Computed values

Calculations on a C atom (in C6H16HfN2; bonded to 3 H and C; one of 2 alike) of the adsorbed product of the step O-H* + O-Hf(NEtMe)3* → (O)2Hf(NEtMe)2* + HNEtMe (earlier: Hf(NEtMe)4 binds at O-H and loses NEtMe as HNEtMe) on hydroxylated α-Al2O3(0001), with 15.3 bridging OH per nm² (coverage 0.73 per nm²) with r2SCAN ΔSCF on r2SCAN+rVV10 geometries (remark: not checked against measurements; the product may have lower forms) yield a C 1s XPS chemical shift with respect to C bonded to 3 H and one C in gaseous tetrakis(ethylmethylamido)hafnium of -1.20 eV, an initial-state part of the C 1s shift (relative to C bonded to 3 H and C in gaseous Hf(NEtMe)4) of -0.46 eV and a final-state (screening) part of the C 1s shift (relative to C bonded to 3 H and C in gaseous Hf(NEtMe)4) of -0.74 eV.